* MgF₂ surface with (110) orientation, reaction Mg* + 2 F* + Hdmae(g) → Mg vacancy + MgF(dmae)(g) + HF(g) (dmae = 2-dimethylaminoethoxide) at a top Mg atom (originally bonded to 5 F), surface unit cell of 1.58 nm²: r²SCAN+rVV10 (remark: this method missed its lab check on which materials etch) overall reaction energy per atom removed 6.02 eV
* bare monoclinic HfO2(-111), O atom (bonded to C, and to Hf of the surface) of intact adsorbed EtCOOH, coverage 0.76 per nm²: r²SCAN ΔSCF on r²SCAN+rVV10 geometries (remark: its lab check passed, but had no case like this; at best metastable, as a reacted form is lower; a bond of the surface opens) core-level O 1s binding energy (from the vacuum level of the adsorbate-free surface, calibrated to one measured line) 536.42 eV, core-level O 1s binding-energy shift (relative to the substrate's own line) 0.94 eV, initial-state part of the O 1s shift (relative to the substrate's own line) -0.04 eV, final-state (screening) part of the O 1s shift (relative to the substrate's own line) 0.98 eV
* Si₂₇C₁₈O₄₅H₅₄ model of porous organosilicate glass (SiCOH) with two methyls for every three silicon atoms, reaction Si-O + CH3OH → Si-OCH3 + H-O of one molecule with one Si-O bond, for one 1.64 Å Si–O bond selected for low transition-state energy, attacked Si coordinated by 3 O and 1 C, leaving O by 2 Si, Si–O–Si angle 128°: r²SCAN+rVV10 (remark: not checked against measurements; the glass is a bond-switching model) energy of the molecule beside the bond before it reacts (relative to the free gas and the empty glass) -0.46 eV
* (0001) surface of β-Si₃N₄ bearing 6.0 NH₂ and 6.0 NH per square nanometer, gain peak (mostly the umbrella of CH3 bonded to C) in the infrared difference spectrum (after less before, reacting groups only, field normal to the surface, 20 cm-1 line width) of the step N-H* + Mo(NtBu)2(NMe2)2 → N-Mo(NtBu)2(NMe2)* + HNMe2, 1.5 nm² supercell: r²SCAN+rVV10 (remark: not checked against measurements; the product may have lower forms) infrared intensity gained (per cell, as that of one line of the same height) 9.9 km/mol